one-shot HSE06 on r2SCAN+rVV10 orbitals and geometries predicts that an M-phase (P21/c) HfO₂ (111) film with 6 layers of metal ions and vacuum on both sides (bare, Al_Hf (1) with H_i (1) per 49 Å² cell, both in the first subsurface cation layer) (remark: the same calculation in r2SCAN+rVV10 missed its lab check) has an E(Al in the given layer) − E(Al at the film center) of -0.298 eV per Al.